Computed values

Crystal  Case  Method  Remark  Result
crystalline SiO₂ in the α-cristobalite form, (101) face, with 4.9 F atoms/nm²  ligand transfer F* + B(OCH3)3 → OCH3* + BF(OCH3)2, which hands OCH3 to a top Si atom (originally bonded to 3 O and 1 F), in-plane supercell area: 1.63 nm2  RPBE//r²SCAN+rVV10  r2SCAN+rVV10 missed its lab check on barriers  Ea from the adsorbed state 1.17 eV; transition-state energy relative to the separated reactants 1.63 eV; reverse activation energy from the adsorbed products 1.19 eV; Ea,overall (largest rise from any state to a later one, incl. desorption) 1.63 eV
H-covered Ge(111)  reaction Ga(CH3)3(g) + H* → Ga(CH3)2* + CH4(g) (exchange with a surface group; the two bonds swap partners) at a surface Ge atom, 1.25 nm² cell  rev-vdW-DF2//r²SCAN+rVV10  not checked against measurements  Ea from the adsorbed state 0.89 eV; transition-state energy relative to the separated reactants 0.51 eV; reverse activation energy from the adsorbed products 1.76 eV; Ea,overall incl. desorption (largest energy increase from any state to a later one) 0.89 eV